Computed values

Q: What does PET-MAD-S 1.6 (machine-learned potential) give for Be3Hg2S4Se (space group R3m)?
A: The formation energy from the elements is -0.7 eV atom⁻¹.

Q: What does PW91 give for RuNiAl2 (space group I4/mmm)?
A: The N(E) within ~0.4 eV of EF is 0.376 states/eV per atom and the ΔE vs. Cmmm order is 22.48 meV per atom.

Q: What does LDA give for orthorhombic PtSi (space group Pnma) (+3% uniaxial strain along [001])?
A: The N(E) within ~0.2 eV of EF is 0.252 states/eV per atom, the E(ε) − E(0) is 8.278 meV per atom and the uniaxial stress (tension positive) is 5.832 GPa.

Task: estimate the HSE06 result for HfSi3C4 (space group P3m1) (at 3 GPa).
Answer: calculated band gap 1.6 eV

Task: estimate the PBE result for FeCuPCl (space group Pmm2).
Answer: N(E) within ~0.4 eV of EF 0.388 states/eV per atom and largest local magnetic moment (spin contribution) 2.700 μB

Q: What does SevenNet-l3i5 (machine-learned potential) give for SnGe (space group F-43m)?
A: The average volume per atom is 29 Å³/atom.

Q: What does PET-MAD-S 1.6 (machine-learned potential) give for NiPdSi2 (space group P4mm) (at 1.5 GPa)?
A: The lowest zone-center optical phonon frequency (negative if imaginary) is 141.9 1/cm.

Q: What does HSEsol give for TaAlO4 (space group Cmc2_1)?
A: The calculated lowest direct band-gap energy E_dir is 4.771 eV.

Task: estimate the PBE result for Tl2Ni3CrSe4 (space group P-4m2) (+0.5% uniaxial strain along [001]).
Answer: N(E) within ~0.2 eV of EF 0.933 states/eV per atom, spin polarization P close to the Fermi level 41.12 % and largest local magnetic moment (spin contribution) 2.792 μB

Task: estimate the r²SCAN result for FeTiSc2O6 (space group Amm2).
Answer: formation energy from the elements -3.1 eV atom⁻¹

Q: What does PBE give for NbC (space group F-43m)?
A: The N(E) within ~0.2 eV of EF is 0.497 states/eV per atom and the Fermi velocity averaged over the Fermi surface is 5.343 10⁵ m/s.

Task: estimate the SevenNet-l3i5 (machine-learned potential) result for GeC (space group Pnnm) (on the lattice of SiC).
Answer: lowest zone-center optical phonon frequency (negative if imaginary) 84.91 1/cm